Task: estimate the rSCAN result for a sheet of In4Br3Cl (remark: doubtful: it includes the strain energy of another functional's geometry).
Answer: E_mix (reference: InCl and InBr sheets of the same type) 5.623 meV/atom